DFT results

r²SCAN+rVV10 gives RbScSe2 [P63/mmc] an average volume of rubidium atoms by Bader partitioning of 27.1 Å^3, an average volume of scandium atoms by Bader partitioning of 11.0 Å^3 and an average volume of selenium atoms by Bader partitioning of 35.1 Å^3.
DFT (r2SCAN) predicts that Cr3AlC [Pm-3m] has a bulk modulus B0 of 160 GPa.
DFT (r2SCAN) gives Nb14AlSn [P4/mmm] an occupation n_5p per Sn atom of 2.8 and a centroid of the occupied Sn 5p PDOS (EF = 0) of -3.35 eV.
r²SCAN + SOC predicts that ZrMnAs2 [P4/nmm] has a spin magnetization of 0.58 T.
DFT (r2SCAN) predicts that CaLaY14 [Amm2] has a formation energy per atom of 0.0 eV per atom.
DFT (r2SCAN) gives CuNiPdSe4 [Imma] an occupation n_3d per Cu atom of 9.6, a centroid of the occupied Cu 3d PDOS (EF = 0) of -2.69 eV, an occupation n_3d per Ni atom of 8.6, a centroid of the occupied Ni 3d PDOS (EF = 0) of -2.72 eV, an occupation n_4d per Pd atom of 8.7 and a centroid of the occupied Pd 4d PDOS (EF = 0) of -4.09 eV.
DFT (r2SCAN) predicts that KCO2N5 [P21/c] has a modulus of rigidity (G) of 5.2 GPa, a Young's modulus of elasticity of 14.0 GPa, a Poisson's ratio of 0.34, a density of 2.01 g cm⁻³, a bulk modulus under hydrostatic loading of 13.3 GPa and an AU of 4.7.
DFT (r2SCAN) predicts that BaGaIrO6 [P312] has an occupation n_5d per Ir atom of 5.8, a band center ε_5d − E_VBM of occupied Ir states of -5.57 eV, an occupation n_2p per O atom of 4.9 and a band center ε_2p − E_VBM of occupied O states of -2.91 eV.